Computed values

At the vdW-DF-C09 level, Ag2ZnGeTe2Se2 (space group P1) shows an electron effective mass of 0.09 m_e.
At the DFT (r2SCAN) level, Br₂Cl₂KPdRb (space group P2/m, no. 10) shows an electron effective mass of 0.93 m_e.